Calculated properties

| Formula | Space group | Case | Method | Remark | Surface energy [J/m2] |
|---|---|---|---|---|---|
| InTi₄C₂Sb(112̄0) slab | #187 | 6.4 Å film | DFT-LDA | doubtful: it includes the strain energy of another functional's geometry | 2.20 |
| Al₂AgNi(112̄0) slab | #160 | 4.3 Å film | EAM (force field) | - | 1.27 |